formula; space group; case; theory; remark; result
the reaction SiH2I2* → SiH2I* + I* on Si-terminated MnP-type RhSi(011) (axes b < a < c) precovered with 8.8 Cl per nm²; -; 1.58 nm² cell; r2SCAN+rVV10//rev-vdW-DF2; "the same calculation in rev-vdW-DF2 missed its lab check on clean surfaces' barriers; a lower path may have been missed"; "barrier height from the adsorbed reactant to the transition state 0.99 eV; reverse activation energy relative to the separately adsorbed products 1.97 eV"
subsurface O interstitial in Si/Ti-terminated C54-TiSi2(131); -; a < b < c, areal density 1.4 O nm⁻², lowest-energy site between 2.15 and 4.3 Å deep; RPBE on rescaled rev-vdW-DF2 geometries; the same calculation in rev-vdW-DF2 missed its lab check on pure metals; "O absorption energy relative to H2O(g) − H2(g) (negative if exothermic) 1.37 eV; relative energy vs. surface O 2.90 eV"
bare Ir(111) surface; -; band of the up-and-down vibration of H bonded to three Ir (one mode per cell) at the reacting site before the step F* + H* → HF (earlier: HF dissociates at a bond to H), in-plane cell area of 1.0 nm²; r2SCAN+rVV10; not checked against measurements; IR band intensity per simulation cell (electric field along the surface normal) 0.1 km/mol
nitrogen at the Σ7 (111) twist boundary in face-centered cubic copper; -; energetically preferred interstitial position, 1.16 nm² of boundary area per solute atom; r²SCAN; this method missed its lab check; segregation energy relative to an interstitial site in bulk Cu (negative = favorable segregation) -0.66 eV
Ru(0001), with a quarter layer of O in hcp hollows (2×2); -; "F atom (bonded to Ti, and to Ru of the surface; one of 2 alike) of intact adsorbed TiF4, coverage 0.99 per nm²"; PBEsol ΔSCF on r2SCAN+rVV10 geometries; "not checked against measurements; a bond of the surface opens"; F 1s BE shift (after adding the work function of the surface without adsorbates, reference: F attached to Ti in TiF4 vapor) -3.73 eV
Ga-doped wurtzite Zn0.67Mg0.33O with Ga on 8.33% of cation sites and charge-compensating vacancies on 4.17% of cation sites; -; fully relaxed Zn26Mg16Ga4O48 supercell, one special quasi-random structure; r²SCAN; not checked against measurements; "static dielectric tensor component ε11 = ε22 at constant strain (3 ∥ c) 7.47; low-frequency dielectric constant for E ∥ c, clamped cell 9.08"
the gas-phase protolysis SiHCl(OCH3)2 + CH3OH → SiH(OCH3)3 + HCl; -; -; r2SCAN-D4//ωB97X-D3(BJ); the same calculation in ωB97M-V missed its lab check on activation energies; ΔH‡(298 K) relative to separated reactants on the singlet surface 41.1 kJ mol⁻¹
Si–Ge bond cleavage in Si(GeH3)3-GeH3 (a cluster model of SiGe) by aqueous F⁻ in the presence of NH4⁺; -; 1 M pre-complexed etchant, +3 explicit H2O, associative route; ωB97M-V/SMD//B3LYP-D4; this method missed its lab check; electronic energy change from the isolated reactants to the product complex -42.7 kJ mol⁻¹
bare W(110); -; Si atom (bonded to 4 W of the surface) of reacted SiH2 (split into Si (on W) and 2 × H (on W)), coverage 0.88 per nm²; RPBE ΔSCF on r2SCAN+rVV10 geometries; "not checked against measurements; other products may be lower"; EB(Si 2p3/2) + Φ(adsorbate-free surface) − EB(Si 2p3/2 of Si bonded to 2 H in gas-phase SiH2) -5.37 eV
In-Ga-Zn oxide (amorphous, 1:4:1 metal atomic ratio); -; "Zn atom (bonded to 5 O and 1 H; to 5 O without the defect; 1.91 Å from the defect) at interstitial H (charge -1; as H on metal; nearest metals Ga at 1.7 Å, Zn at 1.9 Å, Ga at 2.5 Å, Ga at 2.6 Å and Ga at 3.2 Å)"; r²SCAN; "not checked against measurements; a learned potential made the glass; usually not the lowest form at this charge; without the cell's charged background, about 0.2 eV higher per unit of positive charge; with the core hole its sign may differ"; "initial-state Zn 1s core-level shift (CLS) from the mean Zn binding energy in the defect-free film -0.26 eV; change in the atom's initial-state Zn 1s binding energy on introducing the defect -0.14 eV"
TiN; Fm-3m, No. 225; decohesion at a (100) layer of carbon atoms substituting for nitrogen, C sheet, 2.79 per nm² or 1 per 4 primitive cells of the plane, charge-balanced cell, separation between atomic planes 2.12 Å apart, outermost atoms Ti and N on either side; r2SCAN+rVV10 on r2SCAN geometries; not checked against measurements; "change in the work of rigid separation from the pure host value, per carbon atom 0.26 eV; ideal cleavage strength (rigid separation, estimated at the opening where the r2SCAN stress peaks) 34.4 GPa; relative change in maximum cleavage stress with respect to the pristine crystal, estimated at the separation where the r²SCAN traction peaks 1.4 %"
six-coordinate site of α-AlF3(01-12); -; reaction AlI* + F* + SiI4(g) → AlI2* + SiFI3(g) at a top Al atom (originally bonded to 6 F), surface area of 1.92 nm² per cell; r2SCAN+rVV10; "not checked against measurements; a state may be metastable"; ΔE_rxn for the ligand-uptake step 0.53 eV